Simulation summary

PET-OMat-S (machine-learned potential) predicts that RbKCa2P2 (P4mm) has an elastic constant C44 of 5.06 GPa, a Poisson's ratio (Hill average) of 0.307, a longitudinal speed of sound in a polycrystal of 4.043 km/s, a transverse speed of sound in a polycrystal of 2.133 km/s and an elastic Debye temperature of 222.2 K.
DFT-PBEsol gives Ba4O3 (P-43m) (+1.2% biaxial strain in the (111) plane) a volume of 31.0 Å³/atom.
DFT (LDA) predicts that Ga8P7As (P3m1) has a calculated band gap of 0.90 eV.
DFT-PBEsol predicts that Hg4CdSeTe4 (R3m) (using the Hg4ZnSeTe4 cell parameters) has a lowest optical phonon at the zone centre (negative if imaginary) of 14.10 cm⁻¹.
PET-OMat-S (machine-learned potential) gives Zr4S7Te (R3m) an elastic constant C44 of 25.08 GPa, a Poisson's ratio (Hill average) of 0.230, a longitudinal speed of sound in a polycrystal of 4.234 km/s, a transverse speed of sound in a polycrystal of 2.507 km/s and an elastic Debye temperature of 283.0 K.
DFT-HSE06 gives Zn2Cd2SeS2Te (Cm) a mean distance from Zn to its 4 nearest neighbours of 2.497 Å and a mean distance from Cd to its 4 nearest neighbours of 2.623 Å.
HISS predicts that NbV2N (C2/m) has a calculated band gap of 0.00 eV.
LDA+U gives Pb2HfTiO6 (Cm) a hole mass (harmonic mean over directions) of 1.150 m_e and an energy of mixing from PbHfO3 and PbTiO3 in the Ima2 structure of 6.000 meV/atom.